Simulation summary

With PBEsol, we obtain for a Ba atom occupying a La lattice site (Ba_La) in La2AuIn8 (P4/mmm, tetragonal) (1-in-8 replacement) a DOS within ~0.4 eV of EF of 0.449 states/eV per atom.